Compound & Symmetry & Case & Method & Remark & Si-29 contact hyperfine constant [MHz] & Axial spin-dipolar term b of the ²⁹Si A-tensor (A∥ = a_iso + 2b) [MHz] \\
\hline
zinc blende SiC & - & Fe substituting for Si (Fe_Si), 3C polytype, charge +1, spin 1/2, about D2d symmetry, nucleus: Si with 4 C at 1.88 to 1.89 Å, 5.34 Å from the atom with the most spin, mean of 4 alike & PBEsol on HSE06 geometries & the ground state is unsure; may be spin-contaminated; not a gapped ground state in this method; the isotropic part lacks core polarization & -0.47 & -0.10 \\
diamond cubic Si & Fd-3m & interstitial Co, charge 0, spin 1/2, about D3d symmetry, nucleus: Si with 1 Co at 2.33 Å and 4 Si at 2.33 to 2.43 Å, 2.33 Å from the atom with the most spin, mean of 6 alike & DD-PBE0 on HSE06 geometries & not HSE06's ground state; the isotropic part lacks core polarization & 9.96 & -0.41 \\
β-Si3N4 & P63/m & Si on N's site next to Ti on Si's site, charge 0, spin 1/2, on the N site with 3 Si at a mean 1.73 Å, about Cs symmetry, nucleus: Si with 3 N at 1.78 to 1.79 Å, 2.5 Å from the atom with the most spin & DD-PBE0 on HSE06 geometries & the isotropic part lacks core polarization & 72.8 & 1.83 \\